DFT results

Formula & Symmetry & Case & Method & Remark & Result \\
\hline
MnAg$_{7}$AuCu$_{2}$ & Cm & - & HSE06 & doubtful: it includes the strain energy of another functional's geometry & MnAu$_{8}$Cu$_{2}$–MnAg$_{8}$Cu$_{2}$ mixing energy (C2/m endmembers as reference) -13.71 meV/atom \\
Au4Cu3Zn & C2/m & Ni substituting for Cu (next to 8 Au and 4 Zn), 1 in 12 & r2SCAN & - & density of states N(E) averaged over approximately E$_{F}$ ± 0.4 eV 0.331 states/eV per atom \\
TaRuAu(110) slab & I4mm & 11.7 Å film & PBEsol & - & surface energy 2.12 J/m² \\
Ga$_{3}$AlAs$_{2}$Sb$_{2}$ & Pm & In-on-Ga substitution (In$_{\mathrm{Ga}}$) (site 3 of 3), 1 in 12 & PBE0-1/3 & - & calculated widest DOS gap near the Fermi level E$_{F}$ 1.409 eV; calculated highest occupied to lowest unoccupied eigenvalue gap 1.409 eV \\
CdGa$_{2}$Se$_{2}$Te$_{2}$ & P1 & Si-on-Ga substitution (Si$_{\mathrm{Ga}}$) (site 1 of 2), 1 in 10 & r2SCAN & - & calculated widest DOS gap near the Fermi level E$_{F}$ 1.572 eV; calculated highest occupied to lowest unoccupied eigenvalue gap 0.000 eV \\
Sc$_{3}$SnO & C2/m & Bi-on-Sn substitution (Bi$_{\mathrm{Sn}}$), 1 in 6 & LDA & doubtful: it includes the strain energy of another functional's geometry & substitutional energy 0.82 eV \\
Ti$_{8}$Ge$_{4}$AlSnPb$_{2}$ & C2/m & - & AM05 & doubtful: it includes the strain energy of another functional's geometry & Ti$_{4}$Ge$_{2}$SnPb–Ti$_{4}$Ge$_{2}$AlPb mixing energy (P2/m endmembers as reference) -2.762 meV/atom \\
Ca$_{2}$ScO$_{3}$ & - & slab cut parallel to the (001) plane, about 10 Å thick ({110} on the underlying cubic axes) & HSE06 & - & work function φ 3.41 eV \\
LuTaO4 & P2/c & Ir substituting for Lu, 1 in 4 & r2SCAN & - & substitutional energy 9.32 eV \\
CaNiO$_{3}$ & R$\bar{3}$c & Y-on-Ca substitution (Y$_{\mathrm{Ca}}$), 1 in 8 & vdW-DF3-opt1 & doubtful: it includes the strain energy of another functional's geometry & substitutional energy -3.57 eV \\
Sc$_{6}$GeAs$_{2}$Te$_{3}$ & P$\bar{1}$ & neutral vacancy on the Sc sublattice (V$_{\mathrm{Sc}}$) (next to 3 As and 3 Te), 36-atom cell, from the pure elements & MACE-MPA-0 (machine-learned potential) & - & formation enthalpy 2.11 eV \\
Ti$_{5}$Co$_{3}$ & P4/mmm & Pd-on-Co substitution (Pd$_{\mathrm{Co}}$) (13-fold site), 1 in 12 & SOGGA & - & spin polarization near E$_{F}$ 4.66 % \\
InGa$_{3}$As$_{4}$ & P3m1 & neutral In-on-As antisite (In$_{\mathrm{As}}$) (site 2 of 4), 32-atom cell, from the pure elements & PBEsol & doubtful & formation enthalpy 1.69 eV \\
Mg$_{3}$IrGa$_{3}$Ge$_{2}$(10$\bar{1}$0) slab & P$\bar{6}$2m & 11.8 Å film & MGGAC & doubtful & work function φ 4.07 eV \\
Mg$_{7}$NiO$_{8}$ & P4/mmm & - & PBEsol & doubtful: the moment doesn't fit the electron count, so bands are partly filled on this k-mesh & density of states N(E) averaged over approximately E$_{F}$ ± 0.4 eV 0.081 states/eV per atom; spin polarization near E$_{F}$ -15.98 %; maximum atom-resolved spin moment 1.389 μB \\
B8 AlP(11$\bar{2}$0) slab & - & 7.2 Å film & PBEsol & - & surface energy 0.84 J/m² \\